First-principles data

Task: estimate the RPBE//r²SCAN+rVV10 result for the reaction H(g) + CH3* → CH4(g) (abstraction by a radical) at a surface C atom on (111) surface of diamond covered with hydrogen except at the reaction site (a neighbouring C bears H, 0.88 nm² cell) (remark: not checked against measurements).
Answer: adsorption energy before reaction (negative if bound) 0.02 eV, energy of the separated products relative to the separated reactants -1.78 eV, pre-desorption reaction energy, from separated reactants to adsorbed products -1.70 eV and desorption energy of the volatile product -0.08 eV

Task: estimate the rev-vdW-DF2//r²SCAN+rVV10 result for the reaction F(g) → F(surface) on F-passivated Si(111) slab, one F per top Si atom, with 3.5 F per square nanometre adsorbed on it (1.15 nm² cell) (remark: r2SCAN+rVV10 missed its lab check on metals; a rebuilt layer, which a real surface needn't reach).
Answer: integral reaction energy at this coverage, averaged from zero coverage -4.79 eV